1. Ba-Pd-Ga compound BaPdGa [P-6m2]: rSCAN formation enthalpy -0.62 eV atom⁻¹